Calculated properties

a-ZnSnO<sub>3</sub>, reaction Zn-O + H2O → Zn-OH + H-O of one molecule with one Zn-O bond, for one 1.99 Å bond chosen as representative, with 4 O around the Zn under attack and 4 Zn around the leaving O, at 90°, 109° and 113° to the bond by PBE0-D3(BJ) on r2SCAN+rVV10 geometries (remark: a learned potential made the glass) → theoretical gap of the cell at Γ (before the molecule comes) 3.16 eV, theoretical gap of the cell at Γ (with the molecule beside it, before it reacts) 3.10 eV, theoretical gap of the cell at Γ (at the transition state) 2.95 eV
reaction 1/2 [ScCl3]2(g) + 5/2 SiH2I2(g) → ScSi(s) + 3/2 SiCl2(g) + 5/2 H2(g) + 5 I(g) by ωB97M-V with measured sublimation enthalpies and rev-vdW-DF2's formation energy of the solid (remark: this method missed its lab check) → reaction enthalpy at 298 K 11.39 eV
AlCl3* dissociation into AlCl2* and Cl* on Al-terminated Al3Ti(110) with 15.0 preadsorbed F atoms per nm², supercell area of 1.4 nm² by r2SCAN+rVV10//rev-vdW-DF2 (remark: the same calculation in rev-vdW-DF2 missed its lab check on clean surfaces' barriers; the saddle has no imaginary mode on a rigid slab; the surface itself rearranges; counts from the reactant's rearranged layer; may include a further rebuilding of the surface; any barrier to entering the layer is left out) → energy of the transition state relative to the gas-phase reactant -0.47 eV
p-OSG (SiCOH) with 2 CH3 per 3 Si (cell composition Si<sub>27</sub>C<sub>18</sub>O<sub>45</sub>H<sub>54</sub>), reaction Si-CH3 + HBr → Si-Br + CH4 of one molecule with one Si-CH3 bond, for a single bond of 1.84 Å chosen as representative, the attacked Si having 3 O and 1 C nearest neighbours and the leaving C having 3 H and 1 Si at 110°, 111° and 111° to the bond, molecule adjacent prior to reaction by r2SCAN+rVV10 (remark: the glass is a bond-switching model) → distance from the attacked Si to the leaving C 1.83 Å, distance from the attacked Si to the molecule's Br 4.23 Å, distance from the molecule's Br to the transferred H 1.45 Å, distance from the leaving C to the transferred H 3.08 Å
Ga-Zn-O in the amorphous phase (Ga:Zn at. ratio 1:1), Zn atom (bonded to 3 O; to 4 O without the defect; 2.22 Å from the defect) at an O vacancy holding one H (charge +1; as H on metal; the missing O was bonded to 1 Ga and 2 Zn; nearest metals Ga at 1.7 Å, Zn at 2.0 Å, Zn at 2.2 Å, Zn at 2.9 Å and Zn at 3.8 Å) by r2SCAN (remark: not checked against measurements; a learned potential made the glass; without the cell's charged background, about 0.2 eV higher per unit of positive charge; with the core hole its sign may differ) → initial-state Zn 1s binding-energy shift (relative to its element's mean in the defect-free film) 0.62 eV, initial-state Zn 1s binding-energy shift (relative to the same atom without the defect) 1.18 eV
wurtzite cadmium sulfide (space group P6<sub>3</sub>mc), Be at the Cd position by DD-RSH-CAM → distance from the Be atom to its nearest neighbour, S (charge +2) 2.07 Å, displacement of the Be atom from the lattice site (charge +2) 0.31 Å
yttrium and tantalum co-doped tetragonal-phase HfO<sub>2</sub> (P42/nmc), at 6.25% and 6.25% of cation sites, respectively, in-plane lattice fixed to the polar phase's (001) plane at 0% biaxial strain, most stable orientation of this phase, one Hf<sub>28</sub>Y<sub>2</sub>Ta<sub>2</sub>O<sub>64</sub> special quasirandom structure by PBEsol (remark: the same calculation in r2SCAN+rVV10 missed its lab check; the tetragonal cell is distorted, and is tetragonal only on average) → energy relative to the polar Pca21 film 56.8 meV per formula unit
clean wurtzite ZnO(10-10), ordered monolayer of the carboxylic acid C12H22O2 (R-COOH → RCOO* + H*, R = undec-10-enyl, H* on a surface anion) by r2SCAN+rVV10 on rev-vdW-DF2 geometries (remark: this kind of calculation missed its lab check) → packing density with the lowest energy per molecule (out of 2.98, 3.98 and 4.47) 2.98 molecules/nm²
alpha-quartz silica (space group P3<sub>2</sub>21), Os at the Si position, charge +2, spin 1, about C2 symmetry, nucleus: O with 1 Si at 1.72 Å and 1 Os at 1.77 Å, 1.77 Å from the atom with the most spin, mean of 2 alike by r2SCAN on HSE06 geometries (remark: the ground state is unsure; in a test radical the isotropic part was over 25% off the all-electron value) → isotropic ¹⁷O hyperfine coupling a -15.5 MHz, axial ¹⁷O hyperfine coupling b (A∥ = a + 2b) 8.32 MHz
w-aluminum nitride, interstitial H atom neighboring Sc at the Al position, overall spin moment 0 μB when the defect charge is +1, 1 μB when it is 0, metastable arrangement when it is +1 by DD-r2SCAN (remark: one charge is never the lowest (negative U); such values missed their lab check) → relaxation energy (charge +1, from the geometry of charge 0) 3.75 eV, relaxation energy (charge 0, from the geometry of charge +1) 1.55 eV
Y at the Σ5 (001) twist grain boundary in bcc Mo, one solute atom per 0.99 nm² by PBEsol (remark: only its sign in r2SCAN was checked against measurements) → Rice-Wang change in the work of separation per solute atom (negative if embrittling) (solute left where the cleavage finds it) -1.97 eV
slab model of the orthorhombic Pca21 ZrO<sub>2</sub> (011) surface (free-standing, 12 cation layers), bulk polarization along c, pristine surfaces by r2SCAN+rVV10 (remark: not checked against measurements; it may have no barrier to the lower form; only metastable) → mean cation Bader charge in cation layer 7 (counted from the polarization's positive face) 2.68 e, mean cation Bader charge in cation layer 8 (counted from the polarization's positive face) 2.68 e, mean cation Bader charge in cation layer 9 (counted from the polarization's positive face) 2.68 e, mean cation Bader charge in cation layer 10 (counted from the polarization's positive face) 2.68 e, mean cation Bader charge in cation layer 11 (counted from the polarization's positive face) 2.66 e, mean cation Bader charge in cation layer 12 (counted from the polarization's positive face) 2.62 e
monoclinic HfO2 (space group P21/c), S on O's site next to interstitial H, in its lowest form at each charge by HSE06 (remark: not checked against measurements) → transition level above valence band (+3/+1) 1.85 eV, pressure coefficient of the transition level's height above the valence band (+3/+1) -14 meV/GPa, pressure coefficient of the transition level's depth below the conduction band (+3/+1) 15 meV/GPa
Ti5Si3 (space group P63/mcm), dissolved Fe, rich limits set by the pure elements or spontaneous vacancies, ignoring other compounds by RPBE on r2SCAN geometries (remark: not checked against measurements) → equilibrium activation energy of diffusion as an interstitial, from its most stable site (Ti-rich) 1.12 eV, equilibrium activation energy of diffusion as an interstitial, from its most stable site (Si-rich) 1.80 eV
monolayer boron phosphide on a polar monolayer of α-In2Se3-type Ga2Se3, 2×2 on √3×√3 cells, rotated by 30°, the polar layer strained to fit, the polar layer's dipole towards boron phosphide, which lies on its fourfold side by r2SCAN+rVV10 (remark: not checked against measurements) → valence band offset (boron phosphide's edge minus the polar layer's) -0.536 eV, valence band edge of boron phosphide relative to the vacuum below the polar layer -6.710 eV, conduction band offset (boron phosphide's edge minus the polar layer's) -0.831 eV, conduction band edge of boron phosphide relative to the vacuum below the polar layer -5.637 eV
aqueous-phase Zr–O bond breaking by the OH⁻ anion in zirconium silicate modeled by the ZrF<sub>3</sub>-OSi(OH)<sub>3</sub> cluster, hydrolysis reaction, 3 additional explicit waters, etchant concentration 1 mol/L by PBE0-D3(BJ)/SMD//B3LYP-D4 (remark: this method missed its lab check; the change with temperature is unreliable; the metal has fewer neighbors than in many solids, so may react far more easily than its film; the metal may hold too few waters; ωB97M-V's barriers on metals are below measured ones; forms with a further bridge, which can be much lower, were left out) → log10 of the Eyring rate per bond in s⁻¹ (80 °C, 1 mol/L of etchant) 7.0
h-BN (space group P63/mmc), Al on B's site next to N on B's site, at the measured lattice, charge 0, atom: N with 2 B at 1.40 to 1.41 Å and 1 Al at 1.75 Å, 1.7 Å from the defect by r2SCAN ΔSCF (remark: such values missed their lab check) → core-level N 1s binding-energy shift (relative to the perfect crystal) -1.28 eV, initial-state part of the N 1s shift (relative to the perfect crystal) -1.26 eV, final-state (screening) part of the N 1s shift (relative to the perfect crystal) -0.02 eV
gaseous BCl3(PH3), name: trichloro(phosphine)boron by binary-encounter-Bethe (BEB) theory on G0W0 levels//ωB97X-D3(BJ) (remark: not checked against measurements) → electron-impact ionization rate coefficient (Maxwellian electrons, kT = 2 eV) 4e-16 m³/s, electron-impact ionization rate coefficient (Maxwellian electrons, kT = 3 eV) 3.6e-15 m³/s, electron-impact ionization rate coefficient (Maxwellian electrons, kT = 5 eV) 2.4e-14 m³/s, electron-impact ionization rate coefficient (Maxwellian electrons, kT = 10 eV) 1.3e-13 m³/s
reaction Ti(CH3CH(CH3)O)* → Ti(CH3CH(CH2)O)* + H* on Si/Ti-terminated C54-TiSi2(131) (axes a < b < c) by r2SCAN+rVV10//rev-vdW-DF2 (remark: this method puts whole depositions too far uphill) → reaction energy (each species adsorbed separately) 0.29 eV
bare anatase TiO<sub>2</sub>(101), band of the symmetric Mo-O stretch of O bonded to Mo and Ti (one mode per cell) at the reacting site after the step MoO2Cl* → MoO2* + Cl* (earlier: MoO2Cl2 dissociates at its bond to Cl), 1.2 nm² per periodic cell by PBEsol (remark: such values missed their lab check in r2SCAN+rVV10; the product may have lower forms) → harmonic wavenumber 828 cm-1
In-Ga-O in the amorphous phase (In:Ga at. ratio 2:1), O atom (bonded to 2 In and 1 Ga at 1.87 to 2.16 Å), pristine structure from quench run 4 by LAK on r2SCAN geometries (remark: such values missed their lab check; a learned potential made the glass) → quadrupole coupling C_Q of ¹⁷O 1.83 MHz
a regular Al-O bond near the interface of Al2O3 on Ge(001), 0.9 Å into the amorphous Al2O3 from interface 1, the upper (001) face of Ge against Al2O3, total charge 0, reaction: Al-O + H2O → Al-OH + H-O by r2SCAN+rVV10 (remark: one path at one site in one model; an end point may not be fully relaxed; the end is hardly a minimum; the climb out of an intermediate well exceeds this barrier; more than one step, with one saddle converged; not checked against measurements) → reverse barrier 0.01 eV
In-Ga-Zn oxide (amorphous, 10:1:1 metal atomic ratio), O atom (bonded to 4 In; 3.59 Å from the defect) at interstitial H (charge +1; as a hydroxyl; nearest metals In at 2.5 Å, In at 2.6 Å, In at 2.6 Å, In at 2.7 Å and In at 3.2 Å) by HSE06 on r2SCAN geometries (remark: such values missed their lab check; a learned potential made the glass) → quadrupole coupling C_Q of ¹⁷O 2.00 MHz
[Rh(C<sub>3</sub>H<sub>4</sub>N<sub>2</sub>)(OH)(H<sub>2</sub>O)<sub>4</sub>]2+ in water, octahedral, singlet, ligand bound by 1 ring N, protonated at ring N; ligand, in any protonation state: pyrazole by B3LYP-D4/C-PCM with no outer waters → bond length from Rh to the ligand's ring N 1.995 Å, bond length from Rh to hydroxide 1.974 Å, shortest bond length from Rh to water 2.051 Å, longest bond length from Rh to water 2.131 Å